Computed values

W(110) without adsorbates, one impact of a neutral 5 eV Cl atom, impact along the surface normal, target point offset 0.1 Å from the highest W, initial lateral distances 0.10 Å to top W and 1.48 Å to subsurface W (2.1 Å deep), substrate temperature 0 K, depths referenced to the highest host atom, positive inward; r²SCAN molecular dynamics (remark: one trajectory, not a mean); E_k(slab) after 62.2 fs: 1.66 eV; E_k(slab) after 106.9 fs: 0.83 eV
Pt(111) without adsorbates, one impact of a neutral 6.8 eV Xe atom, target at 0 K, bombarded at 45° to the normal, line of incidence 0.97 and 1.34 Å from two Pt atoms in the top surface plane, depth zero at the highest host atom, negative on the vacuum side; r²SCAN molecular dynamics (remark: one trajectory, not a mean); E_k(slab) after 369.3 fs: 1.48 eV
bare monoclinic HfO2(-111), one impact of a neutral 25 eV H atom, incident along the normal, on a line that passes 0.80 Å from O 1.2 Å below the top and 1.59 Å from Hf 1.2 Å below the top, slab at 0 K, depths below the host's highest atom, negative above it; r²SCAN molecular dynamics (remark: one trajectory, not a mean); E_k(slab) after 5.7 fs: 0.08 eV; E_k(slab) after 6.7 fs: 0.10 eV; E_k(slab) after 13.3 fs: 0.10 eV; E_k(slab) after 16 fs: 0.40 eV; E_k(slab) after 19.3 fs: 0.89 eV; E_k(slab) after 25 fs: 0.61 eV
initially bare Cu(111), after adding 9.1 Cl per nm², one impact of a neutral 25 eV Ar atom, incident along the normal, on a line that passes 0.30 Å from Cu 0.5 Å below the top and 1.30 Å from Cu 2.5 Å below the top, slab at 0 K, depths below the host's highest atom, negative above it; r²SCAN molecular dynamics (remark: one trajectory, not a mean); E_k(slab) after 40.9 fs: 16.23 eV; E_k(slab) after 58.3 fs: 14.59 eV; E_k(slab) after 76 fs: 12.00 eV; E_k(slab) after 92.5 fs: 10.82 eV; E_k(slab) after 108.9 fs: 9.41 eV; E_k(slab) after 125.1 fs: 7.42 eV